Calculated properties

1. interstitial H near the orthorhombic Hf0.5Zr0.5O2(100)/amorphous SiO2 interface, 1.4 Å inside a-SiO2 from interface 2, coordinated by 1 O (q = +1) or by 1 Hf and 1 Zr (q = -1): HSE06 (remark: one site in one model) total spin magnetisation in charge state +1 0.00 μ_B, shortest bond length of the H atom, to O, charge state +1 0.963 Å, partial charge of the hydrogen atom from intrinsic atomic orbitals, charge state +1 0.42 e
2. one Sb atom on free-standing pristine monolayer 1T-HfSe2: RPBE on r²SCAN+rVV10 geometries (remark: not checked against measurements; may not be converged) trans-sheet penetration energy barrier measured from the as-landed position 2.31 eV
3. the bcc Ta(110) / hcp Ru(0001) junction, the lowest in energy of 3 small samples, listed from the bottom up, matched at 9:11 surface cells, strained by up to 0.1%, each crystal's close-packed rows turned from the last one's by 5°, with about 25% of the atoms exchanged at random between the two interfacial planes: PBEsol (remark: the same calculation in r2SCAN missed its lab check; the mixing is imposed, and needn't be stable) work of adhesion W_ad of the Ta (lower)/Ru (upper) interface, including the energy of unmixing 5.94 J/m²
4. pseudomorphic Co overlayer on clean TiN(100), 2-ML overlayer: r²SCAN+rVV10 electron work function 3.96 eV, nearest-neighbor distance from the first layer to substrate N 1.95 Å, mean Bader charge per first-layer atom -0.04 e, magnitude of the Hirshfeld spin moment per top-layer atom 2.03 μ_B, surface-layer d-band centre with respect to the Fermi level -1.79 eV
5. Ta at the symmetric [1-210] tilt grain boundary with (10-13) boundary plane in hcp Ru, solute concentration at the boundary of 1 atom/0.67 nm²: RPBE (remark: the same calculation in r2SCAN missed its lab check) impurity segregation energy from substitutional solution in bulk ruthenium, energetically most favourable site (negative if bound) -0.54 eV
6. methylated amorphous SiO2 with 2.8 Si-CH3/nm² and 1.4 OH/nm² (model of SiOCH), reaction O-H* + SiMe2(nOct)(NMe2) → O-SiMe2(nOct)* + HNMe2 (SiMe2(nOct)(NMe2) = (dimethylamino)dimethyl(octyl)silane), 2.90 nm² slab cell, gas phase at 10 Pa: transition-state theory on HSE06-D3(BJ)//r²SCAN+rVV10 (remark: r2SCAN+rVV10 missed its lab check on sticking probabilities; one patch of a glass that a learned potential made; the slab may have a lower form) base-10 logarithm of the per-site net rate in s⁻¹ at 150 °C, assuming no competing reactions -1.1, base-10 logarithm of the per-site net rate in s⁻¹ at 250 °C, assuming no competing reactions -1.9, base-10 logarithm of the per-site net rate in s⁻¹ at 350 °C, assuming no competing reactions -2.4, base-10 logarithm of the per-site net rate in s⁻¹ at 450 °C, assuming no competing reactions -2.8
7. alpha-Al2O3 in R-3c, Vac_Al, charge -2, spin 1/2, about C1 symmetry, nucleus: O with 3 Al at 1.77 to 1.84 Å, 2.7 Å from the atom with the most spin: DD-PBE0 on HSE06 geometries ¹⁷O isotropic hyperfine coupling constant -4.79 MHz, electron–nuclear dipolar coupling constant T for ¹⁷O (A∥ = A_iso + 2T) -3.95 MHz, nuclear quadrupole coupling constant of ¹⁷O 3.98 MHz, Voronoi atomic spin population ρ 0.020 electrons
8. gas-phase DEA reaction SbClBr2 + e⁻ → SbBr2⁻ + Cl: CCSD(T)//ωB97X-D3(BJ) (remark: not checked against measurements; a ground state's spin is unsure) thermodynamic threshold (T = 0 K) 1.28 eV
9. polar orthorhombic HfO2 with both Sn substitution (6.25% of cation sites) and uncompensated O-site vacancies (1.56% of O sites), cell and ions relaxed to zero stress, single Hf30Sn2O63 SQS cell, single-domain state, 1 along the long axis, 3 along P measured from the fluorite phase: r2SCAN (remark: not checked against measurements) elastic constant C11 340 GPa, elastic constant C22 387 GPa, elastic constant C33 387 GPa, elastic constant C23 123 GPa, elastic constant C13 91 GPa, elastic constant C12 124 GPa
10. B substituting for Si at the coincidence interface of tetragonal MoSi2(110) with Si-terminated 3C-SiC(111), on the highest-compression Si site, 1 solute per 0.71 nm², 4:9 surface-cell ratio, 0.1° in-plane rotation, SiC under -2% and -2.3% strain: r2SCAN (remark: not checked against measurements; an idealized interface, with no sites tried inside the SiC) solute binding energy relative to a substitutional site in bulk MoSi2, negative if bound 0.10 eV
11. Ga2O3 (amorphous), O atom (bonded to 3 Ga at 1.85 to 1.98 Å) (the lower in coupling of 2 such), defect-free quenched configuration #4: LAK on r²SCAN geometries (remark: such values missed their lab check; a learned potential made the glass) NQCC C_Q for ¹⁷O 4.88 MHz
12. ZnGaInO4 in P2/m, Li_Zn, Ga and Zn ordered in rows, charge 0, spin 1/2, about C1 symmetry, nucleus: In with 6 O at 2.14 to 2.26 Å, 3.11 Å from the atom with the most spin: r²SCAN on HSE06 geometries (remark: the isotropic part lacks core polarization) Fermi contact hyperfine parameter a of ¹¹⁵In -15.2 MHz, ¹¹⁵In anisotropic HF coupling A_aniso (A∥ = A_iso + 2A_aniso) -0.43 MHz
13. Ni/Si-terminated NiSi(111) with one Si atom 2.5 Å below the surface replaced by Hf, b < a < c setting: rev-vdW-DF2 Hf z-coordinate relative to the top atoms of the clean slab (positive towards vacuum) -2.05 Å, off-site displacement of Hf 0.47 Å, shortest Hf–Ni distance 2.43 Å, shortest Hf–Si distance 2.83 Å, Bader effective charge of Hf 1.50 e, greatest distance moved by a host atom 0.68 Å
14. the gas-phase dissociative electron attachment e⁻ + InMe(OH) → In(OH)⁻ + CH3: PBE0-D3(BJ)//ωB97X-D3(BJ) (remark: not checked against measurements) thermodynamic threshold (T = 0 K) 0.54 eV
15. hydroxylated monoclinic HfO2 (-111) facet with 2.3 terminal OH and 2.3 μ-OH groups per nm², Cl atom (in ClSi; bonded to Si, and to Hf of the surface) of reacted SiCl2 (split into ClSi (on Hf and O) and Cl (on Hf)), surface coverage 0.76 nm⁻²: HSE06 ΔSCF on r²SCAN+rVV10 geometries (remark: not checked against measurements; other products may be lower) Cl 2p3/2 binding energy minus that of Cl bonded to Si in gaseous SiCl2 -1.83 eV
16. BCl3 adsorbed on hydroxylated bixbyite Y2O3(111), with 3.1 bridging OH per nm², coverage 0.52 per nm², intact: r²SCAN+rVV10 surface deformation energy 1.02 eV, adsorbate deformation energy 2.72 eV, interaction energy of the deformed adsorbate and surface -7.27 eV, non-local dispersion part of the adsorption energy -0.37 eV, zero-point energy change upon adsorption (ΔZPE) 0.02 eV, ω_max of the adsorbate (harmonic) 1166 1/cm
17. Al(CH3)2ClF adsorbed on Al-terminated Al3Ta(110): rev-vdW-DF2 (remark: this method missed its lab check) formation energy relative to Al(s), CH4(g), HCl(g), HF(g) and H2(g) -3.29 eV
18. monocation [MoF(OH)(H2O)4]⁺ in water solution, S = 3/2 state in an octahedral environment: B3LYP-D4/C-PCM with no outer waters distance from the most positive H to its bonded O atom 0.973 Å, zero-point energy (ZPE) 296.0 kJ mol⁻¹, number of atoms directly bonded to the molybdenum atom 6
19. rutile-phase TiO2 with 1 substitutional Hf on the Ti sublattice per 16-formula-unit supercell, stress-free, space group Fmmm, the ideal rutile cell's axes a ≤ b, single domain at 0 K and fixed strain: r²SCAN+rVV10 with PBEsol's Born charges and ε∞ (remark: this method missed its lab check; a very soft mode makes the permittivity uncertain along one axis; functionals disagree over twofold along one direction; functionals disagree on whether it's polar; undoped rutile TiO2 comes out much too soft) average total (electronic + ionic) dielectric constant 840, static relative permittivity along the a axis 700, total (electronic + ionic) dielectric constant along b 700, ε_c(0) 1120
20. the 180° domain wall on (21-30) in wurtzite Al0.917B0.083N, an IDB* with a kink every 2½ cells, whose step moves those kinks, one random arrangement of 216 sites: r²SCAN+rVV10 (remark: not checked against measurements) wall energy 273 mJ/m²
21. indium solute at the Σ5 (310)[001] coincidence-site-lattice symmetric tilt boundary in bcc molybdenum, substitutional at a Mo site 1.2 Å from the GB plane, one solute per 0.78 nm²: r2SCAN (remark: this method missed its lab check) solute segregation energy, referenced to a substitutional site in bulk Mo (negative values favour segregation) -0.41 eV
22. adsorbed CH3NCH2 on Si-terminated C54-TiSi2(111): r²SCAN+rVV10//rev-vdW-DF2 (remark: the same calculation in rev-vdW-DF2 missed its lab check) binding energy to the surface (negative if bound) -1.92 eV, ΔE_f (vs. CH4(g), NH3(g), H2(g)) 1.57 eV
23. reaction FeO(OH)(g) → Fe(OH)(g) + O(g): ωB97M-V//ωB97X-D3(BJ) (remark: not checked against measurements; unsure, as CCSD(T) disagrees; a ground state's spin is unsure) bond dissociation energy D_0 4.36 eV
24. Tl2Pt3 in P6_3/mmc, r2SCAN-optimized geometry: r²SCAN + Boltzmann transport with a constant relaxation time (remark: this method missed its lab check on Hall coefficients for a constant mean free path; the mean Hall coefficient's sign depends on the scattering that is assumed) ordinary Hall effect (OHE) coefficient in a weak a-axis magnetic field at 295 K (negative for electrons) -14.2 ×10⁻¹⁰ m³/C, weak-field ordinary Hall constant at 295 K for a c-axis field (positive if hole-like) 66.4 ×10⁻¹⁰ m³/C, direction-averaged initial slope dρ_H/dB of the ordinary Hall resistivity at 295 K (negative if electron-like) 12.6 ×10⁻¹⁰ m³/C